Calculated properties

Rb4CuCl5 [C2/m]; r2SCAN+rVV10; formation energy with respect to competing phases: 62 meV per atom
BaLuSnS [Cmcm]; DFT (r2SCAN); formation energy with respect to competing phases: 78 meV per atom; density of states at the Fermi energy: 0.32 per eV per atom